| crystal | system | theory | remark | result |
|---|---|---|---|---|
| adsorbate-free Cu2O(111) | ordered monolayer of the carboxylic acid C13H23F3O2 (R-COOH → RCOO* + H*, R = 12,12,12-trifluorododecyl, H* on a surface anion), 3.23 molecules per nm², 1 per cell | BEEF-vdW on rev-vdW-DF2 geometries | this kind of calculation missed its lab check; such changes were mostly too negative; a non-stoichiometric surface may be more stable; protons moved, so the layer isn't quite the equation's product; includes a rearrangement of the surface | vacuum level shift ΔE_vac on coating, excluding band bending -0.45 eV |
| bare Cu(100) surface | ordered monolayer of the phosphonic acid C8H19O3P (R-PO(OH)2 → RPO3H* + ½ H2, R = octyl), 3.94 molecules per nm², 1 per cell | BEEF-vdW on rev-vdW-DF2 geometries | this kind of calculation missed its lab check; such changes were mostly too negative | change in work function after coating (Δφ) -1.26 eV |
| TiO2(101) (anatase, clean surface) | ordered monolayer of the alcohol C12H26O (R-OH → RO* + H*, R = dodecyl, H* on a surface anion), 2.58 molecules per nm², 1 per cell | BEEF-vdW on rev-vdW-DF2 geometries | this kind of calculation missed its lab check; such changes were mostly too negative; protons moved, so the layer isn't quite the equation's product | vacuum level shift ΔE_vac on coating, excluding band bending -1.36 eV |
| bare α-Al2O3(0001) | ordered monolayer of C6H6O (R-OH → RO* + H*, R = phenyl, H* on a surface anion), 5.11 molecules per nm², 2 per cell | r2SCAN+rVV10 on rev-vdW-DF2 geometries | this kind of calculation missed its lab check; such changes were mostly too negative | vacuum level shift ΔE_vac on coating, excluding band bending 1.66 eV |